DD-PBE0 on HSE06 geometries run on wurtzite AlN (No. 186), beryllium on the aluminum site neighboring scandium on the aluminum site, charge +1, spin 1, about C1 symmetry, nucleus: N with 3 Al at 1.89 Å, with the most spin finished: ¹⁴N isotropic hyperfine coupling constant = 10.5 MHz, dipolar hyperfine coupling T of ¹⁴N (A∥ = A_iso + 2T) = 17.6 MHz, e²Qq/h (¹⁴N) = 5.77 MHz, integrated spin magnetization in the atom's Voronoi volume = 0.763 electrons